post-reactive complex in the gas-phase abstraction reaction of H atoms with NiCl2 to give NiCl and HCl, spin-1/2 state by ωB97M-V//ωB97X-D3(BJ) (remark: not checked against measurements) → 298 K enthalpy referenced to the isolated reactants -164.6 kJ mol⁻¹
pre-reaction complex of the gas-phase reaction SiCl3(CH2CH2CH3) + Si(NH2)(OSiH3)3 → SiCl2(NH2)(CH2CH2CH3) + SiCl(OSiH3)3, singlet; second reactant: a molecular model of an amino group on oxide; surface modeled: silicon oxynitride by PBE0-D3(BJ)//ωB97X-D3(BJ) (remark: not checked against measurements) → 298 K enthalpy referenced to the isolated reactants -25.1 kJ mol⁻¹
product-complex minimum on the gas-phase potential energy surface for the protolysis Ni(CH2CHCH2)2 + CH3OH → Ni(CH2CHCH2)(CH3O) + CH3CHCH2, spin singlet by ωB97M-V//ωB97X-D3(BJ) (remark: not checked against measurements) → 298 K enthalpy referenced to the isolated reactants -13.7 kJ mol⁻¹
pre-reaction complex of the gas-phase reaction MoCl5 + HOSiH2OSiH2OH → Mo(OSiH2OSiH2OH)Cl4 + HCl, doublet; path: proton relay through the neighboring OH; second reactant: a molecular model of a pair of neighbouring silanols; surface modeled: silica by ωB97M-V//ωB97X-D3(BJ) (remark: not checked against measurements) → 298 K enthalpy referenced to the isolated reactants -70.3 kJ mol⁻¹
pre-reactive complex of the abstraction AlF3 + SiCl3 → AlF2 + SiCl3F in the gas phase, spin-1/2 state by ωB97M-V//ωB97X-D3(BJ) (remark: not checked against measurements) → 298 K enthalpy referenced to the isolated reactants -53.4 kJ mol⁻¹
product complex of the gas-phase reaction CoCp2 + Si(OH)(NH2)3 → Co(OSi(NH2)3)Cp + CpH, doublet; second reactant: a molecular model of a silanol on nitride; surface modeled: silicon nitride by PBE0-D3(BJ)//ωB97X-D3(BJ) (remark: not checked against measurements) → 298 K enthalpy referenced to the isolated reactants 31.5 kJ mol⁻¹
intermediate in the gas-phase exchange of ligands between InF3 and AlCl3 to give InClF2 and AlCl2F, in the singlet state, with the new bonds and those yet to be cleaved by r2SCAN-D4//ωB97X-D3(BJ) (remark: not checked against measurements) → 298 K enthalpy referenced to the isolated reactants -211.9 kJ mol⁻¹
reactant complex of the gas-phase ligand exchange SiH3N(CH3)2 + Zn(C2H5)2 → SiH3CH2CH3 + Zn(N(CH3)2)(C2H5), spin singlet by PW6B95-D3(BJ)//ωB97X-D3(BJ) (remark: not checked against measurements) → 298 K enthalpy referenced to the isolated reactants -25.7 kJ mol⁻¹
reactant complex of the gas-phase reaction Ru(chd)(CO)2 + Si(OH)2(OSiH3)2 → RuH(OSi(OH)(OSiH3)2)(chd)(CO)2, singlet; second reactant: a molecular model of a geminal silanol; surface modeled: silica; chd: 1,3-cyclohexadiene by ωB97M-V//ωB97X-D3(BJ) (remark: not checked against measurements) → 298 K enthalpy referenced to the isolated reactants -129.3 kJ mol⁻¹
intermediate in the gas-phase formation of Mo(NH2)2Cl4 from MoCl4 and N2H4 via oxidative addition, triplet PES, product bonds already made and reactant bonds still in place by r2SCAN-D4//ωB97X-D3(BJ) (remark: not checked against measurements) → 298 K enthalpy referenced to the isolated reactants -101.6 kJ mol⁻¹
intermediate of the gas-phase oxidative addition Cu(hfac) + Si2H6 → Cu(SiH3)2(hfac), singlet, with both the old and the new bonds; hfac: hexafluoroacetylacetonate by r2SCAN-D4//ωB97X-D3(BJ) (remark: not checked against measurements) → 298 K enthalpy referenced to the isolated reactants -136.1 kJ mol⁻¹
prereaction complex for the ligand exchange AlH(CH3)2(g) + BH3(g) → AlH2(CH3)(g) + BH2CH3(g), spin singlet by ωB97M-V//ωB97X-D3(BJ) (remark: not checked against measurements) → 298 K enthalpy referenced to the isolated reactants -171.7 kJ mol⁻¹
the reactant complex of the gas-phase ligand exchange Rh(cod)Cp + AlCl3 → Rh(cod)Cl + AlCpCl2, singlet; cod: 1,5-cyclooctadiene by PBE0-D3(BJ)//ωB97X-D3(BJ) (remark: not checked against measurements) → 298 K enthalpy referenced to the isolated reactants -86.3 kJ mol⁻¹
the product complex of the gas-phase ligand exchange HfF4 + AlH(CH3)2 → HfHF3 + Al(CH3)2F, singlet by r2SCAN-D4//ωB97X-D3(BJ) (remark: not checked against measurements) → 298 K enthalpy referenced to the isolated reactants -127.8 kJ mol⁻¹
product complex for the gas-phase ligand-exchange reaction IrF6 + TiCl4 → IrClF5 + TiCl3F, quartet PES by r2SCAN-D4//ωB97X-D3(BJ) (remark: not checked against measurements; strong spin-orbit coupling is left out) → 298 K enthalpy referenced to the isolated reactants -46.9 kJ mol⁻¹
intermediate in the gas-phase exchange of ligands between MoO2F2 and AlH3 to give MoH(O)2F and AlH2F, in the singlet state, with the new bonds and those yet to be cleaved by ωB97M-V//ωB97X-D3(BJ) (remark: not checked against measurements) → 298 K enthalpy referenced to the isolated reactants -125.6 kJ mol⁻¹
product complex for the gas-phase ligand-exchange reaction RuF5 + Si2H6 → RuHF4 + SiH3SiH2F, quartet PES by ωB97M-V//ωB97X-D3(BJ) (remark: not checked against measurements) → 298 K enthalpy referenced to the isolated reactants -231.3 kJ mol⁻¹
the reactant complex of the gas-phase reaction MoOF4 + SiH(NH2)3 → MoH(O)F3 + SiF(NH2)3, singlet; second reactant: a molecular model of a hydride on nitride; surface modeled: silicon nitride by r2SCAN-D4//ωB97X-D3(BJ) (remark: not checked against measurements) → 298 K enthalpy referenced to the isolated reactants -90.1 kJ mol⁻¹
reactant complex of the gas-phase abstraction Pt(CH3)3Cp + H → Pt(CH2)(CH3)2Cp + H2, spin-1/2 state by PW6B95-D3(BJ)//ωB97X-D3(BJ) (remark: not checked against measurements) → 298 K enthalpy referenced to the isolated reactants -0.3 kJ mol⁻¹
the product complex of the gas-phase ligand exchange MoO2I2 + AlH(CH3)2 → MoH(O)2I + Al(CH3)2I, singlet by ωB97M-V//ωB97X-D3(BJ) (remark: not checked against measurements) → 298 K enthalpy referenced to the isolated reactants -169.9 kJ mol⁻¹
pre-reactive complex for the oxidative addition reaction NiCl2 + SiH4 → NiH(SiH3)Cl2 in the gas phase, triplet multiplicity by r2SCAN-D4//ωB97X-D3(BJ) (remark: not checked against measurements) → 298 K enthalpy referenced to the isolated reactants -30.9 kJ mol⁻¹
entrance-channel complex of the protolysis WF6(g) + (CH3)2NNH2(g) → W(CH3N(CH3)NH)F5(g) + HF(g), spin singlet by PBE0-D3(BJ)//ωB97X-D3(BJ) (remark: not checked against measurements) → 298 K enthalpy referenced to the isolated reactants -41.9 kJ mol⁻¹
the product complex of the gas-phase reaction NH3 + Si(OH)3(Si(OH)3) → SiH(OH)3 + Si(OH)3(NH2), singlet; second reactant: a molecular model of an oxygen vacancy, which is an Si-Si bond; surface modeled: silica by r2SCAN-D4//ωB97X-D3(BJ) (remark: not checked against measurements) → 298 K enthalpy referenced to the isolated reactants -140.1 kJ mol⁻¹
pre-reactive complex for the oxidative addition reaction Co(CH2CHCH2)(CO)2 + NH3 → CoH(CH2CHCH2)(NH2)(CO)2 in the gas phase, spin singlet by ωB97M-V//ωB97X-D3(BJ) (remark: not checked against measurements) → 298 K enthalpy referenced to the isolated reactants -35.0 kJ mol⁻¹
the reactant complex of the gas-phase oxidative addition Ir(acac)(CO) + NH3 → IrH(acac)(NH2)(CO), singlet; acac: acetylacetonate by PW6B95-D3(BJ)//ωB97X-D3(BJ) (remark: not checked against measurements) → 298 K enthalpy referenced to the isolated reactants -192.0 kJ mol⁻¹
the product complex of the gas-phase abstraction RuCl4 + H → RuCl3 + HCl, doublet by r2SCAN-D4//ωB97X-D3(BJ) (remark: not checked against measurements; a ground state's spin is unsure; spin-contaminated) → 298 K enthalpy referenced to the isolated reactants -163.4 kJ mol⁻¹
product complex (PC) for the silylation NbF5(g) + SiHCl3(g) → Nb(SiCl3)F4(g) + HF(g), spin singlet by ωB97M-V//ωB97X-D3(BJ) (remark: not checked against measurements) → 298 K enthalpy referenced to the isolated reactants 122.9 kJ mol⁻¹
product complex for the gas-phase ligand-exchange reaction AlH(CH3)2 + AlCl3 → AlH(CH3)Cl + Al(CH3)Cl2, spin singlet by r2SCAN-D4//ωB97X-D3(BJ) (remark: not checked against measurements) → 298 K enthalpy referenced to the isolated reactants -164.2 kJ mol⁻¹
intermediate of the gas-phase abstraction Ta(CH3)3Cl2 + SiH3 → Ta(CH3)3Cl + SiH3Cl, doublet, with both the old and the new bonds by PBE0-D3(BJ)//ωB97X-D3(BJ) (remark: not checked against measurements; strong spin-orbit coupling is left out) → 298 K enthalpy referenced to the isolated reactants -27.6 kJ mol⁻¹
reactant complex of the gas-phase abstraction Co(tmeda)Cl2 + CH3 → Co(tmeda)Cl + CH3Cl, triplet; tmeda: tetramethylethylenediamine by r2SCAN-D4//ωB97X-D3(BJ) (remark: not checked against measurements; spin-contaminated) → 298 K enthalpy referenced to the isolated reactants -69.3 kJ mol⁻¹
the product complex of the gas-phase ligand exchange WF6 + AlH3 → WHF5 + AlH2F, singlet by PBE0-D3(BJ)//ωB97X-D3(BJ) (remark: not checked against measurements) → 298 K enthalpy referenced to the isolated reactants -176.2 kJ mol⁻¹
product complex of the gas-phase reaction Hf(CH3O)(MeCp)2(CH3) + B(OH)(OSiH3)2 → Hf(OB(OSiH3)2)(MeCp)2(CH3) + CH3OH, singlet; second reactant: a molecular model of boron's hydroxyl; surface modeled: silica by PBE0-D3(BJ)//ωB97X-D3(BJ) (remark: not checked against measurements) → 298 K enthalpy referenced to the isolated reactants -57.0 kJ mol⁻¹